Simulation summary

crystal	space group	case	method	result
4H-CSi	-	nearest-neighbor Al(Si)–O(C) pair	HSE06 hybrid DFT	binding energy (positive if they attract) (Al_Si(-1) + O_C(+2) → Al_Si–O_C(+1)) 1.82 eV; binding energy (positive if they attract) (Al_Si(-1) + O_C(+1) → Al_Si–O_C(0)) 1.31 eV; binding energy (positive if they attract) (Al_Si(-1) + O_C(0) → Al_Si–O_C(-1)) 0.75 eV
α-OSn	P4/nmm, tetragonal	H(i) defect	HSE06 hybrid DFT	net spin moment (charge +1) 0 μB